Within optB88-vdW//rev-vdW-DF2, B–O bond cleavage in adsorbed BO, leaving B* and O*, on Al₃Sc(111) with mixed Al/Sc termination (remark: not checked against measurements; the surface itself rearranges; an adsorbed atom has sunk below the surface) is found to have a surface reaction energy ΔE, each adsorbate in its own cell of -0.91 eV.
The reaction O-H* + SiH3Me → O-SiH2Me* + H2 (SiH3Me = methylsilane) on amorphous Al₂O₃ surface bearing 7.2 OH groups per nm² (1.11 nm² surface unit cell) was studied in HSE06-D3(BJ)//r2SCAN+rVV10 (remark: not checked against measurements; one patch of a glass that a learned potential made; other bonds change too; the slab has a lower form), where its adsorbed-product state energy with respect to the isolated reactants equals -0.81 eV, its reaction energy including product desorption, relative to the separated reactants equals -0.67 eV and its product desorption energy equals 0.14 eV.
Within rev-vdW-DF2, the surface reaction cyclo[CH(SiH₂)CHCHCHCH]* → (C5H5)* + SiH₂* over the Ni/Si-terminated (111) plane of NiSi (remark: not checked against measurements) is found to have a surface reaction energy ΔE, each adsorbate in its own cell of -0.32 eV.
Within RPBE//rev-vdW-DF2, the reaction Zn(Me-amd)* → Zn* + Me-amd* on Ru(0001) (Me-amd: N,N'-dimethylacetamidinate) (remark: this method puts whole depositions too far uphill) is found to have a surface reaction energy ΔE, each adsorbate in its own cell of -0.38 eV.
the surface reaction Si(CH₃)₂(OC(CH₃)(CHC(CH₃)(O)))(ads) → acac(ads) + Si(CH₃)₂(ads) on Mo(110) (acac: acetylacetonate) was studied in rev-vdW-DF2 (remark: not checked against measurements), where its surface reaction energy ΔE, each adsorbate in its own cell equals -0.25 eV.
the reaction Ru(EtCp)2* + H* → Ru(EtCp)* + EtCpH* on Ru/Si-terminated CsCl-type RuSi(110) (EtCpH: 1-ethylcyclopentadiene) was studied in RPBE//rev-vdW-DF2 (remark: this method puts whole depositions too far uphill), where its surface reaction energy ΔE, each adsorbate in its own cell equals -0.20 eV.
the elementary step CHCHC* + O* → CCHC* + OH* on Rh(211) was studied in optB88-vdW//rev-vdW-DF2 (remark: not checked against measurements), where its surface reaction energy ΔE, each adsorbate in its own cell equals 0.33 eV.
The reaction C4H10N* + H2O → BuNH2 + OH* at a full inhibitor layer of butylamine (bound by BuNH2 + OH* → C4H10N* + H2O; 4.2 per nm²) on amorphous HfO₂ surface bearing 6.7 OH groups per nm² (1.19 nm² surface unit cell) was studied in ωB97M-V//r2SCAN+rVV10 (remark: r2SCAN+rVV10 missed its lab check on layers' densities and losses; one patch of a glass that a learned potential made), where its adsorbed-product state energy with respect to the isolated reactants equals -0.74 eV, its reaction energy including product desorption, relative to the separated reactants equals 0.00 eV and its product desorption energy equals 0.74 eV.
Within RPBE//rev-vdW-DF2, the bond scission of adsorbed AlHF₂ that gives AlHF* and F* on iridium (111) (remark: this method puts whole depositions too far uphill; a bond is so stretched that an adsorbate may be little more than its pieces) is found to have a surface reaction energy ΔE, each adsorbate in its own cell of 1.11 eV.
The reaction Mo(PhEt)2 → C16H19Mo* + H* (by C-H scission, on the surface's metal atoms; Mo(PhEt)2 = bis(ethylbenzene)molybdenum) at a full inhibitor layer of pyridine (bound by pyridine → C5H4N* + ½ H2; 4.5 per nm²) on clean TiN (100) facet (1.78 nm² surface unit cell) was studied in r2SCAN+rVV10 (remark: not checked against measurements; a structure isn't fully relaxed; other bonds change too; the inhibitors move aside, over an unknown barrier), where its adsorbed-product state energy with respect to the isolated reactants equals 0.23 eV.
Within r2SCAN+rVV10//rev-vdW-DF2, the surface reaction CH₂CH(a) → CH₂(a) + CH(a) over Ni-terminated Ni₂Si(100) (δ phase, axes b < a < c) (remark: not checked against measurements) is found to have a surface reaction energy ΔE, each adsorbate in its own cell of 0.75 eV.
The reaction aniline → NHPh* + H* (by N-H scission, opening one of the surface's Si-Si bonds) on Si(100)-(2×1), with one H on each dimer atom (1.18 nm² cell) was studied in rev-vdW-DF2//r2SCAN+rVV10 (remark: not checked against measurements), where its adsorbed-product state energy with respect to the isolated reactants equals -0.56 eV.
The reaction O-H* + MoO2Cl2 → O-MoO2Cl* + HCl (first ligand exchange) on hydroxyl-covered (0001) face of hexagonal La₂O₃ with an areal density of 10.0 OH nm⁻² (surface cell area 1.20 nm²) was studied in ωB97M-V//r2SCAN+rVV10 (remark: not checked against measurements), where its E_rxn (separated products vs. separated reactants) equals -1.42 eV, its best-site reaction energy including product desorption, from separated reactants to separated products (best of the sites found) equals -1.66 eV, its reaction energy from separated reactants to adsorbed products, before desorption equals -1.70 eV and its E_des of the gaseous product equals 0.29 eV.
Within rev-vdW-DF2, the reaction Co(CH3C(O)CHC(CH2)O)(acac)* → Co(acac)* + CH3C(O)CHC(CH2)O* on Al/Co-terminated CoAl(110) (acac: acetylacetonate) (remark: this method puts whole depositions too far uphill; the program warned about an electronic state) is found to have a surface reaction energy ΔE, each adsorbate in its own cell of -0.45 eV.
The reaction Ti-O + H2O → Ti-OH + H-O of one molecule with one Ti-O bond in amorphous-phase SrTiO₃ (attack on Ti with 5 O ligands, at one bond of length 1.76 Å selected for a low TS, leaving O attached to 1 Ti and 2 Sr at 96° and 141° relative to the bond) was studied in r2SCAN on r2SCAN+rVV10 geometries (remark: the same calculation in r2SCAN+rVV10 missed its lab check on reaction energies; a learned potential made the glass; other bonds change too; the search is unsure in glasses with a metal; the attacked bond doesn't fully break), where its reaction energy ΔE referenced to the isolated molecule and the bare glass, negative if favorable equals -0.81 eV.
Within r2SCAN+rVV10, the reaction O-H* + MoO2Cl2 → O-MoO2Cl* + HCl at a full inhibitor layer of acetic acid (bound by AcOH + OH* → C2H3O2* + H2O; 3.4 per nm²), less one molecule per cell, on amorphous WO₃, OH coverage 4.1 nm⁻² (native WOx model) (1.46 nm² surface unit cell) (remark: not checked against measurements; a structure isn't fully relaxed; one patch of a glass that a learned potential made) is found to have a reaction energy including product desorption, relative to the separated reactants of 0.03 eV.
The etch step (*O)3ZrF + HF(g) + H2O(g) → (*O)2ZrF2···*OH + H2O(g) (HF adding across the Zr-O back bond, with H2O as the proton's relay; Zr in place of the reacting Si atom) on α-cristobalite SiO2(101) with 4.9 single silanols per nm² (1.63 nm² cell) was studied in RPBE//r2SCAN+rVV10 (remark: not checked against measurements), where its energy of reaction for infinitely separated reactants and products equals -0.50 eV, its ΔE on going from isolated reactants to isolated products at the preferred site among those tested equals -0.92 eV and its reaction energy from separated reactants to adsorbed products equals -0.99 eV.
The reaction Ru(tmm)(CO)2* + H2 → RuH(CO)2(tmm·H)* (and then RuC6H8O2 leaves to the gas) on AlN(0001), with NH2 on three in four of the top Al atoms and NH3 on the rest, carrying the product of Ru(tmm)(CO)3 → Ru(tmm)(CO)2* + CO (1.00 nm² surface unit cell) was studied in r2SCAN+rVV10 (remark: not checked against measurements; the polar slab has an unscreened field; the precursor's own reaction is doubtful), where its E(adsorbed products) − E(separated reactants), with the surface annealed equals -0.58 eV, its overall reaction energy, separated reactants to separated products (annealed surface) equals 0.03 eV and its product desorption energy equals 0.60 eV.
Within r2SCAN+rVV10//rev-vdW-DF2, TiHCl₃* + H* → TiCl₃* + H₂* on Al-terminated Al₃Ti(110) (remark: this method puts whole depositions too far uphill; may include the slab's own magnetism) is found to have a surface reaction energy ΔE, each adsorbate in its own cell of 0.62 eV.
the reaction Al(CH3CH(CH2)CH3)3* + TiCpCl3* → Al(CH3CH(CH2)CH3)3Cl* + TiCpCl2* on Al-terminated γ-TiAl(110) was studied in r2SCAN+rVV10//rev-vdW-DF2 (remark: this method puts whole depositions too far uphill; the energy of spin polarization is rev-vdW-DF2's; the slab's lower magnetic state isn't used), where its surface reaction energy ΔE, each adsorbate in its own cell equals -1.00 eV.
Within r2SCAN+rVV10//rev-vdW-DF2, nitrogen transfer from adsorbed CH₂N to the Si-terminated HfSi(210) surface (b < c < a setting) to form adsorbed CH₂ (remark: not checked against measurements) is found to have a surface reaction energy ΔE, each adsorbate in its own cell of -0.58 eV.
the reaction iPr-amd* + O* → CH3CH(CH3)NC(CH3)NC(CH3)CH3* + OH* on Cu(111) (iPr-amd: N,N'-diisopropylacetamidinate) was studied in optB88-vdW//rev-vdW-DF2 (remark: not checked against measurements), where its surface reaction energy ΔE, each adsorbate in its own cell equals 0.16 eV.
Within r2SCAN+rVV10, the reaction SiCl2* → SiCl* + Cl* (decomposition of an adsorbed fragment; the group's Cl moves to a surface Ge atom that is bonded to its site) bridging neighbouring atoms of two dimers in one row (Ge and Ge) on Si(001) 2×1 surface with the first layer replaced by Ge, without co-adsorbates (surface cell area 2.36 nm²) (remark: not checked against measurements; the reference surface relaxed to a lower form) is found to have a net energy change on reaction, ΔE of 0.07 eV.
The reaction N-H* + AlEt3 → N-AlEt2* + C2H6 (AlEt3 = triethylaluminium) on amorphous Si₃N₄ with 4.3 NH₂ and 4.3 NH per 100 Å² of surface (1.16 nm² surface unit cell) was studied in rev-vdW-DF2//r2SCAN+rVV10 (remark: not checked against measurements; its edge-sharing tetrahedra may be unusually reactive; one patch of a glass that a learned potential made; the slab has a lower form), where its adsorbed-product state energy with respect to the isolated reactants equals -1.74 eV, its reaction energy including product desorption, relative to the separated reactants equals -1.54 eV, its overall reaction energy, separated reactants to separated products (annealed surface) equals -2.26 eV and its product desorption energy equals 0.20 eV.
Within optB88-vdW//rev-vdW-DF2, the reaction SiClOH* → OH* + SiCl* on Mo/Si-terminated tetragonal MoSi2(110) (remark: not checked against measurements) is found to have a surface reaction energy ΔE, each adsorbate in its own cell of 0.20 eV.
the CH₂NH* → CH₂* + NH* reaction on silicon-terminated PtSi(011) (axes b < a < c) was studied in rev-vdW-DF2 (remark: not checked against measurements; the surface itself rearranges), where its surface reaction energy ΔE, each adsorbate in its own cell equals 0.79 eV.
Within r2SCAN+rVV10, the reaction [C6H6N]* + HfCl4 → Cl* + [C6H6N]HfCl3 at a full inhibitor layer of aniline (bound by aniline + OH* → C6H6N* + H2O; 2.7 per nm²), less one molecule per cell, on amorphous TiO₂ surface bearing 4.1 OH groups per nm² (1.46 nm² surface unit cell) (remark: not checked against measurements; in the adsorbed product the ligand only bridges to the surface; one patch of a glass that a learned potential made) is found to have an adsorbed-product state energy with respect to the isolated reactants of -1.34 eV.
Within RPBE//rev-vdW-DF2, H atom transfer from adsorbed CH₂CCHCCH to the Al-terminated RuAl(100) surface, leaving CHCCHCCH* (remark: not checked against measurements) is found to have a surface reaction energy ΔE, each adsorbate in its own cell of 0.07 eV.
Within r2SCAN+rVV10//rev-vdW-DF2, the reaction HN(CH3)2* → N(CH3)2* + H* on Co/Si-terminated CoSi(100) (remark: not checked against measurements; the slab's lower magnetic state isn't used) is found to have a surface reaction energy ΔE, each adsorbate in its own cell of 0.14 eV.
Within optB88-vdW//rev-vdW-DF2, the reaction SiH3Cl* → SiH3* + Cl* on Si-terminated C54-TiSi2(111) precovered with 10.3 Cl per nm² (1.36 nm² cell) (remark: not checked against measurements; the surface itself rearranges; the layer rearranges into a lower form than its reference; the layer has a lower arrangement that the search missed; may include a further rebuilding of the surface) is found to have a surface reaction energy ΔE, each adsorbate in its own cell of 0.86 eV.
The reaction Hf(NMe2)4 → C8H23HfN4* + H* (by C-H scission; Hf(NMe2)4 = tetrakis(dimethylamido)hafnium) at a full inhibitor layer of aniline (bound by aniline → C6H6N* + ½ H2; 2.0 per nm²), less one molecule per cell, on clean (0001) surface of cobalt (1.47 nm² surface unit cell) was studied in r2SCAN+rVV10 (remark: not checked against measurements; no path to this product was searched), where its adsorbed-product state energy with respect to the isolated reactants equals -1.83 eV.
Within r2SCAN+rVV10, the etch step *AlBr + *Br → AlBr2(g) (the Al is an adatom, and takes Br from the terrace) on NiAl(110) with 1.1 Br per nm² on its terrace (0.92 nm² cell) (remark: not checked against measurements; the open-shell product is less sure) is found to have a reaction energy to the separated products of 3.11 eV and a desorption energy (E_des) of the gas-phase product of 3.22 eV.